We ran PBE+D3(BJ) on the chalcopyrite CuAlSe2(110) surface (5.9-Å-thick slab) (remark: doubtful: it includes the strain energy of another functional's geometry) and found that its surface energy is 0.58 J/m². When the CsCl-type BeNi(110) surface (5.5-Å-thick slab) is calculated with GGA-PBEsol, the surface energy is 2.61 J/m². We ran MACE-MPA-0 (machine-learned potential) on the (100) surface of KNiFeAs2 (I-4m2) (3.8 Å film) and found that its surface energy is 0.76 J/m². When the (100) surface of orthorhombic NiGe (Pnma) (10.6 Å film) is calculated with SevenNet-0 (machine-learned potential), the surface energy is 1.36 J/m². When the rock-salt HfN(001) surface (Fm-3m, #225) (6.8-Å-thick slab) is calculated with r²SCAN, the surface energy is 1.62 J/m². We ran GGA-PBEsol on the BaSeS3(001) surface (P21/m, #11) (6.8-Å-thick slab) and found that its surface energy is 0.18 J/m². When the FeB(001) surface (Cmcm, #63) (7.4-Å-thick slab) is calculated with PET-OMat-S (machine-learned potential), the surface energy is 3.03 J/m². When the (100) surface of WOS (Cmmm) (10.4 Å film) is calculated with PW91 (remark: doubtful: it includes the strain energy of another functional's geometry), the surface energy is 0.94 J/m². We ran GGA-PBE on the ZrSnS4(110) surface (Imma, #74) (7.6-Å-thick slab) (remark: doubtful: it includes the strain energy of another functional's geometry) and found that its surface energy is 0.31 J/m². We ran r²SCAN on a (11-20)-oriented surface of millerite (NiS) (R3m, #160) (4.7-Å-thick slab) and found that its surface energy is 0.77 J/m². When the Li2BiNbO6(11-20) surface (R-3, #148) (5.3-Å-thick slab) is calculated with r²SCAN, the surface energy is 0.98 J/m². When the CrWB2(010) surface (Amm2, #38) (6.1-Å-thick slab) is calculated with GGA-PBE (remark: doubtful), the surface energy is 3.88 J/m². When the VMoN2(10-10) surface (P-3m1, #164) (7.2-Å-thick slab) is calculated with PET-OMAD-S (machine-learned potential), the surface energy is 2.11 J/m². When the TiNbO4(100) surface (I-4m2, #119) (3.9-Å-thick slab) is calculated with GGA-PBE, the surface energy is 0.49 J/m². We ran MACE-MPA-0 (machine-learned potential) on the TiSiC2(10-10) surface (P63mc, #186) (11.2-Å-thick slab) and found that its surface energy is 1.91 J/m². When the (100) surface of HfO2 (P42/nmc) (16.0 Å film) is calculated with GGA-PBE (remark: doubtful: it includes the strain energy of another functional's geometry), the surface energy is 1.17 J/m².